DFT results

With LDA, we obtain for Hf₄ZrSe₈Te₂ [Cm, no. 8] a N(E) within ~0.4 eV of E_F of 0.197 states/eV per atom.
Calculations on the (110) surface of RhSn4 [Ccce] (5.5 Å film) with PBEsol yield a N(E) within ~0.2 eV of E_F of 0.485 states/eV per atom.
Calculations on a copper-for-palladium substitution (Cu_Pd) (13-fold site) in Pd₃Ge [I4/mcm, no. 140] (substitution level 1/24) with r²SCAN yield a cell parameter a of 5.426 Å, a lattice constant c of 8.041 Å, an average of the 13 shortest interatomic distances from the doping site of 2.776 Å and a relative variation of the volume per atom of -0.589 %.
Calculations on Sc4Al3N7 [Cm] with r²SCAN yield a cell parameter a of 10.12 Å, a cell length b of 3.056 Å and a lattice constant c of 9.200 Å.